DFT results

We ran r²SCAN+rVV10 on monoclinic Cr2MnSe6 (space group C2/m) and found that its mean Mn on-site force constant is 157 N/m, its mean Cr on-site force constant is 127 N/m and its mean Se on-site force constant is 111 N/m.

When CoBO3 (space group R-3c) (at 300 K) is calculated with r²SCAN+U, the phonon frequency below which 50% of the heat is carried is 146 cm-1 and the phonon frequency below which 90% of the heat is carried is 317 cm-1.

When MAX-phase CGaNb2 is calculated with DFT-r2SCAN, the superconducting gap Δ is 0.11 meV, the London length λL is 52 nm, the coherence length ξ is 690 nm, the renormalized Sommerfeld coefficient γ0(1 + λep) is 6.0 mJ/(K² mol of formula units), the N_↑(EF) + N_↓(EF) is 0.45 per eV per atom and the plasma energy ħω_p is 4.6 eV.

We ran r²SCAN+rVV10 on SnP2O6F2 (space group P-3) and found that its shortest P–O bond length is 1.52 angstrom, its shortest P–F bond length is 1.54 angstrom and its shortest Sn–O bond length is 2.03 angstrom.

When n-type carriers in famatinite-type AsCu3Se4 is calculated with r²SCAN + SOC (remark: The undoped crystal's own electrons and holes change the coefficient by 10 μV/K or more up to 10²¹ per cm³ at 300 K, up to 10²¹ at 600 K and up to 10²¹ at 900 K, and the second set's often at heavier doping and lower temperature too. Those values, of which some even have their sign reversed, hang on the overlap, and on giving electrons and holes the same relaxation time. r2SCAN can close a real gap. HSE06 gives these bands no gap), the S (300 K, doping 1e+18 cm⁻³) is 22 uV/K, the S (300 K, doping 1e+19 cm⁻³) is 22 uV/K, the S (300 K, doping 1e+20 cm⁻³) is 21 uV/K and the S (300 K, doping 1e+21 cm⁻³) is 6 uV/K.

We ran DFT-r2SCAN on orthorhombic CaNO2Ta (space group Pmc2_1) (at 600 K) and found that its lattice thermal conductivity along the a axis within a single 100 nm grain is 2.2 W m⁻¹ K⁻¹, its κL along b in a single 100 nm grain is 1.9 W m⁻¹ K⁻¹ and its lattice contribution to the thermal conductivity along c within one grain of size 100 nm is 2.7 W m⁻¹ K⁻¹.

When tetragonal AgLi2Sn2 (space group I4_1/amd) is calculated with PBEsol + SOC, the room-temperature resistivity is 17 micro-ohm cm.

When orthorhombic CuGaO4Pt (space group Imma) is calculated with DFT-r2SCAN, the maximum phonon wavenumber is 609 cm-1, the arithmetic mean of the phonon frequencies is 350 cm-1, the first-moment Debye temperature is 672 K, the max. phononic bandgap width is 0 cm-1, the ZPE is 65.1 meV per atom and the specific heat capacity at constant volume cV (T = 298 K) is 0.342 J/g·K.

When SrBi2Nb2O9 (space group Cmc21) is calculated with DFT-HSE06, the clamped-ion dielectric permittivity ε(∞) is 5.09, the optical index n is 2.26, the birefringence Δn is 0.024, the electronic zero-frequency reflectivity R(0) is 0.149 and the αe is 26.8 Å³ per formula unit.

We ran r²SCAN + SOC on p-type conduction in tetragonal As4BeCdSn2 (space group I-42m) (remark: The undoped crystal's own electrons and holes change the coefficient by 10 μV/K or more up to 10¹⁹ per cm³ at 600 K and up to 10²⁰ at 900 K, and the second set's often at heavier doping and lower temperature too. Those values, of which some even have their sign reversed, hang on the gap, and on giving electrons and holes the same relaxation time. r2SCAN usually makes a gap too narrow. HSE06 gives these bands a gap of 0.60 eV) and found that its largest ratio of power factor to scattering time at 300 K with a thermopower of at least 100 μV/K in magnitude is 6.6 ×10¹⁰ W/(m K² s) and its largest ratio of power factor to scattering time at 600 K with a thermopower of at least 100 μV/K in magnitude is 28 ×10¹⁰ W/(m K² s).

We ran DFT-r2SCAN on monoclinic O2RbSb (space group C2/c) (at 300 K) and found that its phonon frequency below which 50% of the heat is carried for a grain size of 100 nm is 51 cm-1 and its phonon frequency below which 90% of the heat is carried for a grain size of 100 nm is 349 cm-1.

When weberite-type Dy3O7Ta (space group C222_1) is calculated with DFT-r2SCAN, the square root of the per-axis mean-square displacement (MSD) of Dy at 298 K is 0.069 angstrom, the square root of the per-axis mean-square displacement (MSD) of Ta at 298 K is 0.058 angstrom and the square root of the per-axis mean-square displacement (MSD) of O at 298 K is 0.088 angstrom.